formula	symmetry	case	theory	remark	result
Ag2BiSbSe4	Imma, no. 74	iodine substitutional on selenium (I_Se) (next to 3 Ag, 1 Bi and 2 Sb), sublattice concentration 1/16	DFT-HSE06	doubtful: it includes the strain energy of another functional's geometry	substitution energy 0.79 eV
La2PtAl	R3m	(11-20) surface, 9.1 Å film	DFT-HSE06	-	density of states within about 0.2 eV of the Fermi level 0.707 states/eV per atom